Computed values

1. amorphous mixed oxide of indium, gallium and zinc in the atomic proportions 5:1:6, O atom (bonded to 1 In, 1 Ga and 1 Zn; 3.99 Å from the defect) at interstitial H (charge -1; as H on metal; nearest metals Zn at 1.6 Å, Zn at 1.9 Å, In at 2.0 Å, Zn at 2.2 Å and In at 3.4 Å): HSE06 on r2SCAN geometries (remark: such values missed their lab check; a learned potential made the glass; usually not the lowest form at this charge) ¹⁷O QCC (C_Q) 4.64 MHz
2. a-InZnO (In:Zn = 2:1), O atom (bonded to 3 In and 1 Zn; 3.29 Å from the defect) at an O vacancy with one H 2.8 Å away (charge -1; as H on metal; the missing O was bonded to 3 In; the metals nearest to the vacant site are In at 1.4 Å, Zn at 2.0 Å, Zn at 2.4 Å, In at 2.5 Å and Zn at 3.2 Å): LAK on r2SCAN geometries (remark: such values missed their lab check; a learned potential made the glass; the structure isn't a minimum in HSE06; it may ionize in a larger cell; metals trap two of the electrons, and in HSE06 such forms are almost never as stable as charge +1) ¹⁷O QCC (C_Q) -2.32 MHz
3. amorphous Ga-Zn oxide (Ga:Zn = 1:5), O atom (bonded to 1 Ga and 3 Zn; 3.10 Å from the defect) at interstitial H (charge -1; as H on metal; nearest metals Zn at 1.7 Å, Zn at 1.7 Å, Ga at 2.9 Å, Zn at 3.2 Å and Zn at 3.2 Å): DFT-r2SCAN (remark: such values missed their lab check; a learned potential made the glass; usually not the lowest form at this charge) ¹⁷O QCC (C_Q) 0.98 MHz, asymmetry parameter of the nuclear quadrupole interaction 0.71
4. amorphous mixed oxide of indium, gallium and zinc in the atomic proportions 3:2:1, O atom (bonded to 2 In, 1 Ga and 1 Zn; 3.50 Å from the defect) at an O vacancy (charge +2; the missing O was bonded to 1 In, 1 Ga and 1 Zn; nearest metals Ga at 2.2 Å, In at 2.5 Å, Zn at 2.6 Å, In at 3.1 Å and Ga at 3.5 Å): LAK on r2SCAN geometries (remark: such values missed their lab check; a learned potential made the glass) ¹⁷O QCC (C_Q) -2.62 MHz
5. a-InZnO (In:Zn = 1:1), O atom (bonded to 3 In and 1 Zn at 1.98 to 2.24 Å), defect-free quenched configuration #6: LAK on r2SCAN geometries (remark: such values missed their lab check; a learned potential made the glass) ¹⁷O QCC (C_Q) 2.37 MHz
6. amorphous mixed oxide of indium, gallium and zinc in the atomic proportions 1:1:4, O atom (bonded to 1 Ga and 3 Zn at 1.84 to 2.09 Å), defect-free quenched configuration #6: r2SCAN with semicore states (remark: such values missed their lab check; a learned potential made the glass) ¹⁷O QCC (C_Q) -1.86 MHz
7. amorphous mixed oxide of indium, gallium and zinc in the atomic proportions 4:1:1, O atom (bonded to 3 In and 1 Ga; to 2 In and 1 Ga without the defect; 3.03 Å from the defect) at interstitial H (charge -1; as a hydroxyl; nearest metals In at 2.5 Å, In at 2.7 Å, In at 2.8 Å, In at 3.2 Å and In at 3.3 Å): DFT-r2SCAN (remark: such values missed their lab check; a learned potential made the glass; metals trap two of the electrons, and in HSE06 such forms are almost never as stable as charge +1; includes a lasting rearrangement of the glass) ¹⁷O QCC (C_Q) -1.61 MHz, asymmetry parameter of the nuclear quadrupole interaction 0.21
8. amorphous In-Ga-Zn oxide (In:Ga:Zn = 3:1:2), O atom (bonded to 2 In and 2 Zn; 3.89 Å from the defect) at interstitial H (charge -1; as H on metal; nearest metals Zn at 1.6 Å, Zn at 1.8 Å, Zn at 3.0 Å, Zn at 3.6 Å and Ga at 3.7 Å): DFT-r2SCAN (remark: such values missed their lab check; a learned potential made the glass; usually not the lowest form at this charge; includes a lasting rearrangement of the glass; the sign means little, as η is near 1) ¹⁷O QCC (C_Q) -1.68 MHz, asymmetry parameter of the nuclear quadrupole interaction 0.97